Computed values

MgPt5 [Cmmm], (151) surface by r²SCAN → surface energy 1.9 J/m2
In4SnS8 (stannum indium sulfide) [R3m], (01-12) surface by r2SCAN+rVV10 → surface energy 0.4 J/m2
B2Ir5Sc2Zn [P4/mbm], (210) surface by r²SCAN → surface energy 2.5 J/m2
CaN2Zn2 [P-3m1], (10-11) surface by r²SCAN → surface energy 0.9 J/m2
V3O5 [P2/c], (100) surface by r2SCAN+U (remark: may be polar) → surface energy 1.3 J/m2
Al3TaTi4 [I4/mcm], (112) surface by r²SCAN → surface energy 2.1 J/m2
Be2SnGeP4 [I-4], (112) surface by r2SCAN+rVV10 (remark: may be polar) → surface energy 1.3 J/m2
As2Sc3Se [Immm], (010) surface by r²SCAN → surface energy 0.7 J/m2
zinc gallium oxide spinel, (100) surface by r2SCAN+U+rVV10 → surface energy 1.6 J/m2
GeIn4Se4 [Pa-3], (111) surface by r2SCAN+rVV10 (remark: may be polar) → surface energy 0.7 J/m2
Cu2O11Ta4 [C2/c], (110) surface by r²SCAN → surface energy 1.2 J/m2
HgIn8P8S8Zn7 [P1], (111) surface by r²SCAN → surface energy 0.7 J/m2
Mg8Hg3MoS12 [P1], (001) surface by r²SCAN → surface energy 0.5 J/m2
CuLi2Mg2 [R-3m], (10-14) surface by LDA → surface energy 0.9 J/m2
OsY2 [I4/mmm], (001) surface by r2SCAN+rVV10 → surface energy 0.8 J/m2
Al10CoRh3 [P6_3/mmc], (10-10) surface, no spin by r²SCAN → surface energy 1.7 J/m2